Calculated properties

ordered Na0.5K1.5S (P-4m2, No. 115) by GAM => lowest optical phonon at the zone centre (negative if imaginary) 52.67 cm⁻¹
SrMgAu2Sn (I-4m2, No. 119) by WC => theoretical band gap 0.00 eV
KLiS (P4/nmm, No. 129), in the RbLiS lattice by GW (G0W0@LDA) => theoretical band gap 4.50 eV
AgNi2VS4 (P-42m), +1.2% uniaxial strain along [110] by DFT (PBEsol) => volume 19.7 Å³ per atom
Ca2AuAs (R3m) by evGW0@r2SCAN => theoretical smallest direct gap 1.071 eV
ilmenite-type MnNiO3 (R-3), -1% biaxial strain in the (0001) plane by HSE06+BSE => binding energy of the lowest direct exciton 0.978 eV, energy of the lowest bright exciton 2.587 eV
W2Ti2CuAl3 (P4mm, No. 99) by HSE06 hybrid DFT => theoretical band gap 0.00 eV
SrCaMo2O8 (I-4) by r2SCAN meta-GGA => electron effective mass 2.73 electron masses
Sr2TlInBr2Cl4 (P1, No. 1) by DFT (PBEsol) => mean electronic relative permittivity 3.404, long-wavelength refractive index (mean over directions) 1.845
ordered Hg0.25Mg0.75Te0.25Se0.75 (Amm2, No. 38) by TM => formation energy -0.88 eV per atom
KH2I (P21/m) by HSE06+D3 => theoretical band gap 5.39 eV
Ta5Mo3 (Cmmm, No. 65) by DFT (PBEsol) (remark: without LO-TO splitting) => highest zone-center phonon 233 cm⁻¹
L12 TaCo3 (Pm-3m) by OFR2 => formation energy -0.23 eV per atom
ZrVBr6 (P-31m, No. 162), at a pressure of 1.5 GPa by r2SCAN+D3(BJ)-ATM => volume 27.9 Å³ per atom
Ta2MoW5 (P-4m2) by DFT (PBEsol) (remark: without LO-TO splitting) => highest zone-center phonon 240 cm⁻¹
ordered Mg0.2Hg0.8S0.2Te0.8 (I-4m2, No. 119), +1.5% biaxial strain parallel to (001), zero out-of-plane strain by N12 => energy relative to the unstrained cell 3.484 meV/atom, mean in-plane stress, positive in tension 1.192 GPa